First-principles data

compound; case; method; remark; surface stress f along the 5.43 Å cell axis (f > 0 for tension) [N/m]; surface stress component perpendicular to the 5.43 Å axis (positive in tension) [N/m]; absolute shear surface stress along the 5.43 Å lattice vector [N/m]
unsupported (110) thin film of fluorite-structured CeO2 (Fm-3m) with 4 cation layers; bare; r2SCAN+rVV10; not checked against measurements; -0.93; 3.21; 0.01